DFT results

Task: estimate the ωB97M-V//ωB97X-D3(BJ) result for gaseous GaMe(OSiH3) (name: methyl(siloxo)gallium).
Answer: Ga 4s weight in the hole orbital created by vertical ionization 31 %, Ga 4p weight in the hole orbital created by vertical ionization 27 %, C 2p weight in the hole orbital created by vertical ionization 18 %, O 2p weight in the hole orbital created by vertical ionization 10 %, fraction of the vertically ionized orbital outside the occupied free-atom shells 7 % and rms radius of the hole orbital for vertical ionization 1.8 Å

Q: What does ωB97M-V//ωB97X-D3(BJ) give for gaseous GaCl(OH) (name: chloro(hydroxo)gallium)?
A: The Ga 4s weight in the hole orbital created by vertical ionization is 42 %, the Cl 3p weight in the hole orbital created by vertical ionization is 19 %, the Ga 4p weight in the hole orbital created by vertical ionization is 16 %, the O 2p weight in the hole orbital created by vertical ionization is 16 %, the fraction of the vertically ionized orbital outside the occupied free-atom shells is 7 % and the rms radius of the hole orbital for vertical ionization is 1.8 Å.

Task: estimate the ωB97M-V//ωB97X-D3(BJ) result for gaseous Ga(CF3) (name: (trifluoromethyl)gallium).
Answer: Ga 4s weight in the hole orbital created by vertical ionization 25 %, Ga 4p weight in the hole orbital created by vertical ionization 24 %, F 2p weight in the hole orbital created by vertical ionization 18 %, C 2p weight in the hole orbital created by vertical ionization 16 %, C 2s weight in the hole orbital created by vertical ionization 10 % and fraction of the vertically ionized orbital outside the occupied free-atom shells 6 %

Task: estimate the ωB97M-V//ωB97X-D3(BJ) result for gaseous GaMe(OH) (name: hydroxo(methyl)gallium).
Answer: Ga 4s weight in the hole orbital created by vertical ionization 32 %, Ga 4p weight in the hole orbital created by vertical ionization 28 %, C 2p weight in the hole orbital created by vertical ionization 16 %, O 2p weight in the hole orbital created by vertical ionization 11 %, fraction of the vertically ionized orbital outside the occupied free-atom shells 8 % and rms radius of the hole orbital for vertical ionization 1.8 Å

Task: estimate the ωB97M-V//ωB97X-D3(BJ) result for gaseous GaMe(OEt) (name: ethoxo(methyl)gallium).
Answer: Ga 4s weight in the hole orbital created by vertical ionization 30 %, Ga 4p weight in the hole orbital created by vertical ionization 28 %, C 2p weight in the hole orbital created by vertical ionization 16 %, O 2p weight in the hole orbital created by vertical ionization 12 %, fraction of the vertically ionized orbital outside the occupied free-atom shells 7 % and rms radius of the hole orbital for vertical ionization 1.9 Å

Q: What does ωB97M-V//ωB97X-D3(BJ) give for gaseous GaFCl (name: chlorofluorogallium)?
A: The Ga 4s weight in the hole orbital created by vertical ionization is 46 %, the Cl 3p weight in the hole orbital created by vertical ionization is 22 %, the Ga 4p weight in the hole orbital created by vertical ionization is 15 %, the F 2p weight in the hole orbital created by vertical ionization is 10 %, the fraction of the vertically ionized orbital outside the occupied free-atom shells is 6 % and the rms radius of the hole orbital for vertical ionization is 1.8 Å.

Q: What does ωB97M-V//ωB97X-D3(BJ) give for gaseous Ga(NH2)2 (name: diamidogallium)?
A: The Ga 4s weight in the hole orbital created by vertical ionization is 35 %, the Ga 4p weight in the hole orbital created by vertical ionization is 27 %, the N 2p weight in the hole orbital created by vertical ionization is 24 %, the H 1s weight in the hole orbital created by vertical ionization is 4 %, the fraction of the vertically ionized orbital outside the occupied free-atom shells is 7 % and the rms radius of the hole orbital for vertical ionization is 1.8 Å.

Q: What does ωB97M-V//ωB97X-D3(BJ) give for gaseous GaF(OH) (name: fluoro(hydroxo)gallium)?
A: The Ga 4s weight in the hole orbital created by vertical ionization is 48 %, the O 2p weight in the hole orbital created by vertical ionization is 19 %, the Ga 4p weight in the hole orbital created by vertical ionization is 15 %, the F 2p weight in the hole orbital created by vertical ionization is 11 %, the fraction of the vertically ionized orbital outside the occupied free-atom shells is 8 % and the rms radius of the hole orbital for vertical ionization is 1.6 Å.